DFT results

CaCo2AsP (I4mm) was studied in DFT-r2SCAN, where its unscreened plasma energy of the conduction electrons equals 4.21 eV, its smallest eigenvalue of the unscreened plasma frequency tensor equals 4.00 eV, its position of the lowest plasmon resonance equals 17.94 eV, its solar absorptance of an opaque sample equals 49 %, its light transmittance τv of a 10 nm layer equals 32 % and its width of the hyperbolic region equals 0.00 eV.

ZrMnRuRh intermetallic (F-43m) was studied in DFT-r2SCAN, where its shortest Mn–Ru bond length equals 2.73 angstrom, its shortest Zr–Rh bond length equals 2.73 angstrom and its shortest Zr–Ru bond length equals 2.73 angstrom.

CeNiSb2 (cerium nickel antimonide) (P2_1/m) was studied in DFT-r2SCAN, where its E_f equals -0.8 eV/atom.

Within r2SCAN+U, Np2CmO6 (C2) is found to have a Cm magnetic moment of 6.38 Bohr magnetons.